Simulation summary

AlNiCoAs (Pmc2₁) | DFT (LDA) | lowest zone-centre optic mode frequency (negative when imaginary): 121.8 1/cm
W₃Ge₂Si₄ (C2/m) | DFT (LDA) | lowest zone-centre optic mode frequency (negative when imaginary): 122.3 1/cm
Mg2AuCd (Fm-3m) | MACE-MPA-0 (machine-learned potential) | lowest zone-centre optic mode frequency (negative when imaginary): 59.93 1/cm
TiHfSi₄ (P2/c) | DFT (PBE) | lowest zone-centre optic mode frequency (negative when imaginary): 125.3 1/cm
Zn₅SeTe₄ (I4̄) | Stillinger-Weber (force field) | lowest zone-centre optic mode frequency (negative when imaginary): 82.47 1/cm
Cu₅Au₂ (C2/m) | PET-OMat-S (machine-learned potential) | lowest zone-centre optic mode frequency (negative when imaginary): 62.03 1/cm
Al₅Cu₄Ag (Cm) | SevenNet-0 (machine-learned potential) | lowest zone-centre optic mode frequency (negative when imaginary): 63.28 1/cm
Nb2TiC3 (Immm) | PET-OMat-S (machine-learned potential) | lowest zone-centre optic mode frequency (negative when imaginary): 168.2 1/cm
Al₅P₃As₂ (Imm2) | DFT (PBEsol) | lowest zone-centre optic mode frequency (negative when imaginary): 78.61 1/cm
AgPd₂Ti (Pmmn) | MACE-MPA-0 (machine-learned potential) | lowest zone-centre optic mode frequency (negative when imaginary): 88.05 1/cm
YScInN3 (P3m1) | MACE-MPA-0+D3(BJ) (machine-learned potential) | lowest zone-centre optic mode frequency (negative when imaginary): 87.32 1/cm
SnPbBr₄ (C2/m) | rev-vdW-DF2 | lowest zone-centre optic mode frequency (negative when imaginary): 25.77 1/cm
CuIr (P6̄m2) | DFT (PBEsol) | lowest zone-centre optic mode frequency (negative when imaginary): 107.1 1/cm
Al₄GaP₅ (Imm2) | MACE-MPA-0+D3(BJ) (machine-learned potential) | lowest zone-centre optic mode frequency (negative when imaginary): 85.59 1/cm
Al₂In₃P₅ (R3m) | PET-OMat-S (machine-learned potential) | lowest zone-centre optic mode frequency (negative when imaginary): 42.39 1/cm
PtPdAuIn (Pmm2) | DFT (PBE) | lowest zone-centre optic mode frequency (negative when imaginary): 72.42 1/cm
PbCaTe₂ (R3̄m) | DFT (PBEsol) | lowest zone-centre optic mode frequency (negative when imaginary): 60.79 1/cm
Zr₃HfN₄ (P6̄m2) | PET-OMAD-S (machine-learned potential) | lowest zone-centre optic mode frequency (negative when imaginary): 103.9 1/cm
TiSiN₂O (Cc) | MACE-MPA-0+D3(BJ) (machine-learned potential) (remark: doubtful: it relaxed to a cell whose proportions differ from the given one's by over 8%) | lowest zone-centre optic mode frequency (negative when imaginary): 114.9 1/cm
In2PAs (I-42d) | DFT (PBE) | lowest zone-centre optic mode frequency (negative when imaginary): 55.20 1/cm
V₂Nb₃TaC₆ (C2/m) | DFT (PBEsol) | lowest zone-centre optic mode frequency (negative when imaginary): 85.31 1/cm
Sn₂GeSeTe₂ (P3m1) | DFT (PBEsol) | lowest zone-centre optic mode frequency (negative when imaginary): 52.40 1/cm
Ni₄PtFe₅ (Pmmm) | EAM (force field) | lowest zone-centre optic mode frequency (negative when imaginary): 27.44 1/cm
Hf4PtCd (C2/m) | PET-MAD-S 1.6 (machine-learned potential) | lowest zone-centre optic mode frequency (negative when imaginary): 14.19 1/cm